Computed values

* gas-phase dissociative electron attachment e⁻ + MoCp2Me → MoCp2 + CH3⁻: PBE0-D3(BJ)//ωB97X-D3(BJ) (remark: not checked against measurements) thermochemical threshold energy at 0 K 1.80 eV
* gas-phase dissociative electron attachment e⁻ + Te(NMe2)2 → Te(NMe2)⁻ + NMe2: r²SCAN-D4//ωB97X-D3(BJ) (remark: not checked against measurements) thermochemical threshold energy at 0 K -0.05 eV
* gas-phase dissociative electron attachment e⁻ + BCl2(NMe3) → BCl2⁻ + NMe3: CCSD(T)//ωB97X-D3(BJ) (remark: not checked against measurements) thermochemical threshold energy at 0 K 0.09 eV
* the gas-phase dissociative ionization e⁻ + Sb(OH) → Sb⁺ + OH + 2 e⁻: B2GP-PLYP-D3(BJ)//ωB97X-D3(BJ) (remark: not checked against measurements; an atom's spin-orbit lowering may be too small) thermochemical threshold energy at 0 K 11.64 eV
* the gas-phase dissociative electron attachment e⁻ + TaF5(NCMe) → TaF4(NCMe)⁻ + F, NCMe: acetonitrile: PBE0-D3(BJ)//ωB97X-D3(BJ) (remark: not checked against measurements) thermochemical threshold energy at 0 K 4.10 eV
* gas-phase electron-impact dissociative ionization e + ZnCl2(CO) → ZnCl2⁺ + CO + 2e: PBE0-D3(BJ)//ωB97X-D3(BJ) (remark: not checked against measurements) thermochemical threshold energy at 0 K 11.62 eV
* gas-phase DEA reaction C2H5 + e⁻ → C2H4 + H⁻, parent molecule: ethyl radical: r²SCAN-D4//ωB97X-D3(BJ) (remark: not checked against measurements) thermochemical threshold energy at 0 K 1.08 eV
* the gas-phase dissociative electron attachment e⁻ + NsBu2 → CH3CH2CH(CH3)NC(CH3)CH2CH3 + H⁻, parent molecule: di-sec-butylaminyl radical: PBE0-D3(BJ)//ωB97X-D3(BJ) (remark: not checked against measurements) thermochemical threshold energy at 0 K 0.69 eV
* dissociative ionization of gaseous IrOF3 into IrF3 + O⁺ + 2 e⁻ by electron impact: B2GP-PLYP-D3(BJ)//ωB97X-D3(BJ) (remark: not checked against measurements) thermochemical threshold energy at 0 K 18.01 eV
* dissociative electron capture by gaseous CCl2Br to give CClBr⁻ and atomic chlorine: PBE0-D3(BJ)//ωB97X-D3(BJ) (remark: not checked against measurements) thermochemical threshold energy at 0 K 1.28 eV
* dissociative ionization of gaseous SeI4 into SeI3 + I⁺ + 2 e⁻ by electron impact: B2GP-PLYP-D3(BJ)//ωB97X-D3(BJ) (remark: not checked against measurements) thermochemical threshold energy at 0 K 10.97 eV
* gas-phase dissociative attachment (e + SiH2(SH) → SH⁻ + SiH2): r²SCAN-D4//ωB97X-D3(BJ) (remark: not checked against measurements) thermochemical threshold energy at 0 K 0.96 eV
* gas-phase ion-pair formation e⁻ + AlMe2(tBu) → AlMe(tBu)⁺ + CH3⁻ + e⁻: ωB97M-V//ωB97X-D3(BJ) (remark: not checked against measurements) thermochemical threshold energy at 0 K 9.42 eV
* gas-phase dissociative ionization e⁻ + NEt2 → NEt + C2H5⁺ + 2 e⁻, parent molecule: diethylaminyl radical: ωB97M-V//ωB97X-D3(BJ) (remark: not checked against measurements) thermochemical threshold energy at 0 K 11.14 eV
* gas-phase dissociative ionization e⁻ + YH(vinyl)2 → YH(vinyl) + C2H3⁺ + 2 e⁻: B2GP-PLYP-D3(BJ)//ωB97X-D3(BJ) (remark: not checked against measurements) thermochemical threshold energy at 0 K 12.13 eV
* gas-phase dissociative electron attachment e⁻ + GaCl2(NMe2) → GaCl(NMe2)⁻ + Cl: ωB97M-V//ωB97X-D3(BJ) (remark: not checked against measurements) thermochemical threshold energy at 0 K 1.96 eV